Calculated properties

crystal & symmetry & case & theory & remark & result \\
\hline
hydroxylated monoclinic HfO2(-111), with 2.3 terminal OH and 2.3 bridging OH per nm² & - & reaction O-H* + SiH3(NSi2H6) → O-SiH3* + disilazane (first ligand exchange), 1.31 nm² cell & ωB97M-V//r²SCAN+rVV10 & not checked against measurements; other bonds change too & E(separated products) − E(separated reactants) -0.58 eV; reaction energy ΔE, separated reactants → adsorbed products (before desorption) -1.02 eV; energy required to desorb the gaseous product 0.44 eV \\
amorphous form of InGaZnO$_4$ & - & Zn atom (bonded to 5 O; 3.68 Å from the defect) at interstitial H (charge -1; as H on metal; nearest metals Zn at 1.7 Å, Zn at 1.8 Å, In at 2.2 Å, Zn at 2.5 Å and In at 3.2 Å) & DFT-r2SCAN & not checked against measurements; a learned potential made the glass; usually not the lowest form at this charge; without the cell's charged background, about 0.2 eV higher per unit of positive charge; with the core hole its sign may differ & initial-state zinc 1s core-electron binding energy minus its mean value in the film without defects -0.50 eV; Zn 1s binding energy shift without final-state effects, relative to the same atom in the absence of the defect -0.02 eV \\
surface reaction CH$_3$CNCH$_2$_ads → CH$_2$CNCH$_2$_ads + H_ads on RhAl(110), Al/Rh termination & - & - & optB88-vdW//rev-vdW-DF2 & not checked against measurements & reaction energy with each species adsorbed separately -0.08 eV \\
dried amorphous SiO2, with strained, exposed Si and 1.4 free OH per nm² & - & reaction Si2H6 → SiH2(SiH3)* + H* (opening one of the surface's Si-O bonds), 1.45 nm² cell & HSE06-D3(BJ)//r²SCAN+rVV10 & r2SCAN+rVV10 missed its lab check on barriers; one patch of a glass that a learned potential made; the slab has a lower form & transition-state energy referenced to the reactants at infinite separation -0.26 eV \\
AlN & #186 & H_i at the (10-10) IDB*, q = +1 & PBEsol on r²SCAN geometries & not checked against measurements & segregation energy at the lowest-energy site in the fault (negative = bound) -0.537 eV \\
Si & - & Tl$_{Si}$ center, charge 0, spin 1/2, about C3v symmetry, nucleus: Si with 4 Si at 2.33 to 2.36 Å, 2.33 Å from the atom with the most spin, mean of 3 alike & DFT-HSE06 & probably depends on the cell's size; the isotropic part lacks core polarization & A$_{iso}$(²⁹Si) 4.71 MHz; A$_{dip}$(²⁹Si) (A∥ = A$_{iso}$ + 2A_dip) -2.66 MHz \\
Ru(0001): C$_2$H$_6$* → 2 CH$_3$* & - & - & harmonic transition-state theory on optB88-vdW//rev-vdW-DF2 & the same calculation in rev-vdW-DF2 missed its lab check on barriers & log10 of the forward rate constant in s⁻¹ at 200 °C -9.7; log10 of the forward rate constant in s⁻¹ at 300 °C -6.0; log10 of the forward rate constant in s⁻¹ at 400 °C -3.4; log10 of the site-normalized backward rate constant in s⁻¹ at unit coverages, 300 °C -7.9; log10 of the probability of reaction per surface impingement from the gas at 300 °C -17.6 \\
B adlayer on the Cu(111) surface & - & cell cross-section 0.9 nm^2 & rev-vdW-DF2 & - & E$_{form}$ per adsorbate (mean, 1.1 nm⁻², reference states BH$_3$(g), H$_2$(g)) 0.87 eV; E$_{form}$ per adsorbate (mean, 23.3 nm⁻², reference states BH$_3$(g), H$_2$(g)) -0.78 eV \\
Al(CH3CH(CH2)CH3)3 adsorbed on Al-terminated γ-TiAl(110) & - & - & r²SCAN+rVV10//rev-vdW-DF2 & the same calculation in rev-vdW-DF2 missed its lab check on binding energies; some starts fell apart, so it may be short-lived; the slab's lower magnetic state isn't used & free energy of adsorption with harmonic vibrational contributions at 200 °C and 10 Pa 0.27 eV; free energy of adsorption with harmonic vibrational contributions at 300 °C and 10 Pa 0.58 eV; free energy of adsorption with harmonic vibrational contributions at 400 °C and 10 Pa 0.89 eV \\
3-layer stack of GaSe in AbbA CaaC AbbA stacking & - & stacking listed bottom to top, anions in uppercase & HSE06 on r²SCAN+rVV10 geometries & not checked against measurements & wavefunction weight on layer 2 from the bottom at the conduction band edge E$_c$ 42 %; wavefunction weight on layer 3 from the bottom at the conduction band edge E$_c$ 29 % \\
hydroxylated α-Al$_2$O$_3$(0001) with 15.3 × 10¹⁴ bridging OH cm⁻², after replacing 10.2 × 10¹⁴ OH cm⁻² by Cl & - & 1.37 nm^2 surface supercell & r²SCAN+rVV10 & a rebuilt layer, which a real surface needn't reach & vacuum level offset between the modified and unmodified surfaces (modified minus unmodified), referenced to the bulk-like region of the slab 3.12 eV \\
Mo (110), bare & - & reaction BuPO3H2 → O2P(OH)Bu* + H* (by O-H scission; BuPO3H2 = butylphosphonic acid), in-plane cell area 1.12 nm², pressure of the gas 10 Pa & transition-state theory on r²SCAN+rVV10 & this method missed its lab check on sticking probabilities & log10(r$_{net}$ / s⁻¹) per site at 150 °C, competing reactions neglected 4.3; log10(r$_{net}$ / s⁻¹) per site at 250 °C, competing reactions neglected 4.3; log10(r$_{net}$ / s⁻¹) per site at 350 °C, competing reactions neglected 4.3; log10(r$_{net}$ / s⁻¹) per site at 450 °C, competing reactions neglected 4.2 \\
out-diffusion of carbon at the (111) face of iridium & - & 1.7 C atoms/nm², from the most stable subsurface site within 2.15 Å of the surface to the most stable surface site & RPBE on rescaled rev-vdW-DF2 geometries & - & overall electronic energy barrier (w/o ZPVE) 0.32 eV \\